Relaxed structures from a DFT study of an ordered monolayer of the carboxylic acid C12H25NO2 (R-COOH → RCOO* + H*, R = 11-aminoundecyl, H* on a surface anion) on bare wurtzite ZnO(10-10)

They can include metastable forms, forms that only their symmetry keeps from distorting, and reference structures, such as a clean host or a free molecule. Many lattices were held, and may come from another functional. Learned potentials proposed many of the starting structures, and made any amorphous part.

A slab (12 C, 25 H, 1 N, 18 O and 16 Zn atoms), relaxed in rev-vdW-DF2 with the first 16 atoms held:
72
Lattice="-3.2257 5.1962 0 -3.2257 -5.1962 0 0 0 48" pbc="T T F"
O -4.84 1.972 1
O -1.615 1.972 1
Zn -4.844 0.163 1.344
Zn -1.618 0.163 1.344
Zn -3.227 -2.618 1.815
Zn -3.227 2.578 1.815
O -3.231 -0.655 1.964
O -3.231 4.541 1.964
O -3.223 -3.255 3.765
O -3.223 1.941 3.765
Zn -3.227 -0.017 3.878
Zn -3.227 5.179 3.878
Zn -4.836 2.556 4.675
Zn -1.61 2.556 4.675
O -4.839 -0.666 4.758
O -1.613 -0.666 4.758
Zn -1.618 -0.034 6.646
O -1.597 1.95 6.599
O -4.846 1.954 6.595
Zn -4.836 -0.028 6.651
Zn -3.225 2.576 7.54
Zn -3.218 -2.667 7.618
O -3.232 -0.679 7.592
O -3.222 4.567 7.617
O -3.22 1.931 9.402
Zn -3.129 -0.047 9.461
Zn -0.108 -0.031 9.513
O -3.213 -3.239 9.562
O -4.839 -0.662 10.399
Zn -1.647 2.523 10.422
O -1.631 -0.687 10.485
Zn -4.769 2.598 10.501
H -4.808 -0.207 11.279
O -4.328 1.404 12.103
O -2.191 2.126 12.289
C -3.135 1.325 12.587
H -0.835 -0.183 12.955
H -3.281 -0.722 13.138
C -2.855 0.205 13.567
C -1.376 0.025 13.896
H -5.506 -1.431 14.343
H -0.971 0.977 14.282
H -1.478 -2.056 14.499
H -3.454 0.401 14.478
C -1.114 -1.091 14.905
C -2.857 3.989 15.261
H -5.722 -0.223 15.621
H -3.72 -2.57 15.747
H -1.7 -0.908 15.828
H -2.922 1.943 15.971
C -2.558 2.929 16.321
C -4.3 -2.375 16.669
H -3.942 -1.397 17.049
H -5.149 1.441 17.151
H -3.135 3.151 17.239
H -1.113 0.758 17.313
C -3.995 -3.459 17.702
C -2.515 -3.553 18.065
H -2.168 -2.567 18.435
H -3.365 0.316 18.537
H -1.36 1.924 18.618
H -5.775 -0.408 18.749
C -5.432 0.579 19.119
C -3.945 0.501 19.463
H -1.63 -0.79 19.941
H -3.596 1.476 19.852
H -2.793 -4.411 20.034
H -3.977 -1.561 20.107
C -3.608 -0.581 20.483
N -2.169 -0.571 20.783
H -4.151 -0.381 21.423
H -1.936 -1.286 21.476

A slab (12 C, 25 H, 1 N, 18 O and 16 Zn atoms), relaxed in rev-vdW-DF2 with the first 16 atoms held:
72
Lattice="6.4513 0 0 0 5.1962 0 0 0 48" pbc="T T F"
O 1.611 1.972 1
O 4.837 1.972 1
Zn 1.607 0.163 1.344
Zn 4.833 0.163 1.344
Zn 3.224 2.578 1.815
Zn 6.45 2.578 1.815
O 3.22 4.541 1.964
O 6.446 4.541 1.964
O 0.003 1.941 3.765
O 3.228 1.941 3.765
Zn 3.225 5.179 3.878
Zn 6.45 5.179 3.878
Zn 1.616 2.556 4.675
Zn 4.841 2.556 4.675
O 1.612 4.53 4.758
O 4.838 4.53 4.758
O 1.589 1.948 6.592
O 4.872 1.945 6.602
Zn 1.596 5.165 6.647
Zn 4.858 5.155 6.653
Zn 3.226 2.543 7.525
Zn 0.011 2.543 7.639
O 0.011 4.537 7.642
O 3.217 4.528 7.562
O 3.221 1.916 9.394
Zn 3.305 5.137 9.437
Zn 6.363 5.152 9.537
O 0.026 1.942 9.575
Zn 4.795 2.619 10.418
O 4.809 4.533 10.446
Zn 1.685 2.445 10.513
O 1.616 4.448 10.457
H 1.682 4.938 11.318
O 2.14 1.325 12.136
O 4.288 2.024 12.269
C 3.356 1.233 12.59
H 5.589 4.785 12.845
H 3.155 4.396 13.196
C 3.644 0.117 13.572
C 5.132 5.072 13.81
H 5.614 0.823 14.111
H 0.892 3.394 14.112
H 3.118 0.363 14.515
H 4.914 3.053 14.558
C 5.404 3.997 14.859
C 0.446 3.75 15.064
H 0.944 4.713 15.293
H 2.769 2.283 15.526
H 4.947 4.29 15.825
H 0.324 1.762 15.913
C 0.756 2.748 16.174
C 2.248 2.591 16.454
H 2.676 3.577 16.722
H 4.511 1.013 16.886
H 0.251 3.059 17.108
H 2.064 0.623 17.332
C 2.542 1.593 17.573
C 4.032 1.37 17.818
H 4.519 2.336 18.052
H 6.198 4.84 18.168
H 2.062 1.958 18.501
H 3.761 4.628 18.743
C 4.312 0.372 18.943
C 5.798 0.058 19.112
H 6.359 0.995 19.296
H 3.906 0.772 19.894
H 5.479 3.351 20.085
N 1.048 3.88 20.243
C 6.08 4.268 20.239
H 1.643 4.713 20.25
H 1.28 3.34 21.081
H 5.74 4.714 21.199

A slab (12 C, 25 H, 1 N, 18 O and 16 Zn atoms), relaxed in rev-vdW-DF2 with the first 16 atoms held:
72
Lattice="-3.2257 5.1962 0 -3.2257 -5.1962 0 0 0 48" pbc="T T F"
O -4.84 1.972 1
O -1.615 1.972 1
Zn -4.844 0.163 1.344
Zn -1.618 0.163 1.344
Zn -3.227 -2.618 1.815
Zn -3.227 2.578 1.815
O -3.231 -0.655 1.964
O -3.231 4.541 1.964
O -3.223 -3.255 3.765
O -3.223 1.941 3.765
Zn -3.227 -0.017 3.878
Zn -3.227 5.179 3.878
Zn -4.836 2.556 4.675
Zn -1.61 2.556 4.675
O -4.839 -0.666 4.758
O -1.613 -0.666 4.758
Zn -4.837 -0.034 6.647
O -4.858 1.95 6.599
O -1.609 1.953 6.595
Zn -1.62 -0.028 6.651
Zn -3.231 2.576 7.541
Zn -3.238 -2.666 7.618
O -3.223 -0.679 7.592
O -3.232 4.567 7.617
O -3.243 1.931 9.402
Zn -6.352 -0.031 9.513
Zn -3.335 -0.047 9.463
O -3.25 -3.24 9.561
O -1.622 -0.66 10.398
Zn -4.816 2.526 10.419
O -4.831 -0.69 10.485
Zn -1.693 2.595 10.502
H -1.653 -0.21 11.28
O -2.141 1.403 12.105
O -4.277 2.132 12.287
C -3.337 1.326 12.585
H -5.651 -0.169 12.96
H -3.208 -0.725 13.124
C -3.623 0.204 13.561
C -5.102 0.035 13.896
H -5.498 0.99 14.286
H -0.976 -1.424 14.362
H -5.004 -2.046 14.503
H -3.018 0.389 14.469
C -5.364 -1.079 14.908
C -3.619 4.003 15.274
H -0.753 -0.207 15.631
H -2.754 -2.556 15.799
H -4.773 -0.896 15.827
H -3.547 1.961 15.994
C -3.907 2.949 16.343
C -2.161 -2.353 16.711
H -2.513 -1.374 17.091
H -1.296 1.43 17.249
H -3.319 3.176 17.253
H -5.328 0.783 17.369
C -2.445 -3.433 17.756
C -3.918 -3.535 18.148
H -4.272 -2.546 18.501
H -3.04 0.343 18.668
H -5.063 1.961 18.659
H -0.6 -0.372 18.877
C -0.967 0.614 19.228
C -2.447 0.497 19.592
H -2.796 1.452 20.03
H -3.611 -4.335 20.136
H -2.379 -1.595 20.126
H -4.736 -0.879 20.072
C -2.749 -0.649 20.563
N -4.161 -0.837 20.918
H -2.182 -0.503 21.499
H -4.504 -0.038 21.457
